Calculations on GaN (wurtzite), Mg content 8.33% and Si content 8.33% of cation sites (stress-free, one quasi-random Ga40Mg4Si4N48 cell) with HSE06 (remark: not checked against measurements) yield a longitudinal wave velocity along the c axis at constant electric displacement of 8.27 km s⁻¹. With B2GP-PLYP-D3(BJ)//ωB97X-D3(BJ), we obtain for the gas-phase ion-pair formation e⁻ + Se(NH2)(OiPr) → Se(NH2)⁻ + OiPr⁺ (rearranged) + e⁻ (remark: not checked against measurements) a thermochemical threshold E<sub>th</sub>(0 K) of 6.60 eV. Calculations on MoCl5 adsorbed on a full inhibitor layer of pivalic acid (bound by tBuCOOH → C5H9O2* + ½ H2; 3.9 per nm²) on clean (100)-oriented TiN surface (1.78 nm² cell) with optB88-vdW//r2SCAN+rVV10 (remark: not checked against measurements; the adsorbed precursor is ionized, so this holds only at about one per cell; the reference layer relaxed to a lower form) yield a molecular adsorption energy, E(surface + molecule) − E(surface) − E(molecule) of -1.46 eV. Calculations on DMAC on Cl-capped Si(111) (one Cl per top Si) (coverage 0.87 per nm², intact) with HSE06-D3//r2SCAN+rVV10 (remark: not checked against measurements; counts from the monomer, though the vapour can be largely dimers) yield an adsorption energy, defined as E(adsorbate/surface) − E(surface) − E(free adsorbate) of -0.43 eV.